{"formula": "gallium substituting for aluminum near the interface of amorphous Al2O3 on amorphous InGa3Zn2O8", "case": "0.3 Å into the amorphous Al2O3 from interface 2, at a site bonded to 4 O", "xc": "HSE06 hybrid DFT", "remark": "one site in one model", "total spin magnetization in charge state +2 [μB]": 0.00, "shortest bond length of the Ga atom, to O, charge state +2 [Å]": 1.806, "q_IAO(Ga), charge state +2 [e]": 1.17}